Computed values

- parallel bilayer of H-MoTe2 with its upper layer shifted 5/12 of the cell's long diagonal from AbA AbA stacking, at -1% biaxial strain, sites lettered from the bottom, anions in capitals, AbA BcB is at 1/3: r2SCAN+rVV10 (remark: not checked against measurements) energy relative to AbA BcB stacking 9.91 meV per unit cell, interlayer spacing between the facing atomic planes 3.669 Å, electrostatic potential step (vacuum above minus below) -29.8 mV
- parallel bilayer of MoSe2 with its upper layer shifted 5/12 of the cell's long diagonal from AbA AbA stacking, at -4% biaxial strain, sites lettered from the bottom, anions in capitals, AbA BcB is at 1/3: r2SCAN+rVV10 (remark: not checked against measurements) energy relative to AbA BcB stacking 7.07 meV per unit cell, interlayer spacing between the facing atomic planes 3.382 Å, electrostatic potential step (vacuum above minus below) -22.1 mV
- bilayer of H-MoSTe (Te-Mo-S from the bottom) on WSe2 midway between AbA BcB and AbA CaC stacking, stacking listed bottom to top, anions in uppercase, layers strained to a common in-plane lattice constant: r2SCAN+rVV10 (remark: not checked against measurements) energy relative to AbA BcB stacking 10.59 meV per unit cell, interlayer spacing between the facing atomic planes 3.599 Å, electrostatic potential step (vacuum above minus below) -1456.0 mV
- bilayer of WSSe (Se-W-S from the bottom) on MoSe2 with its upper layer shifted 5/12 of the cell's long diagonal from AbA AbA stacking, sites lettered from the bottom, anions in capitals, strained to a common lattice, AbA BcB is at 1/3: r2SCAN+rVV10 (remark: not checked against measurements) energy relative to AbA BcB stacking 7.55 meV per unit cell, interlayer spacing between the facing atomic planes 3.357 Å, electrostatic potential step (vacuum above minus below) -699.1 mV
- untwisted bilayer WS$_2$ with stacking sequence AbA-AbA, -1% in-plane biaxial strain, sites labeled bottom to top, uppercase for anions and lowercase for cations: HSE06-D3(BJ) on r2SCAN+rVV10 geometries (remark: not checked against measurements; sensitive to the layer spacing, which this method didn't relax) energy relative to AbA BcB stacking 119.35 meV per unit cell